Simulation summary

| crystal | system | method | remark | result |
|---|---|---|---|---|
| bare Ru(0001) surface | MoCl5 adsorbed on a full inhibitor layer of trimethoxy(propyl)silane (bound by Si(nPr)(OMe)3 → SiC6H15O3* + ½ H2; 1.9 per nm²), 1.57 nm² of surface per supercell | r2SCAN+rVV10 | the inhibitors move aside, over an unknown barrier | shortest adsorbate–surface Cl–Ru distance (Cl of the adsorbate, Ru of the surface) 2.43 Å; shortest adsorbate–surface Mo–Ru distance (Mo of the adsorbate, Ru of the surface) 2.40 Å; precursor Mo height relative to the top of the undisturbed layer (highest heavy atom) -3.3 Å; net Bader charge of the adsorbed molecule -1.46 e |
| disordered RuO2 adlayer on Ru(0001) with surface OH coverage of 3.8 per nm² (model of native RuOx on Ru) | MoCl5 adsorbed on a full inhibitor layer of bis(dimethylamino)dimethylsilane (bound by SiMe2(NMe2)2 + H* → SiC4H12N* + C2H7N; 1.9 per nm²), less one molecule per cell,, 1.57 nm² of surface per supercell | r2SCAN+rVV10 | its electronic state is in doubt; one patch of a glass that a learned potential made | shortest adsorbate–surface Cl–Ru distance (Cl of the adsorbate, Ru of the surface) 2.45 Å; shortest adsorbate–surface Mo–O distance (Mo of the adsorbate, O of the surface) 1.89 Å; precursor Mo height relative to the top of the undisturbed layer (highest heavy atom) -1.0 Å; net Bader charge of the adsorbed molecule -0.50 e |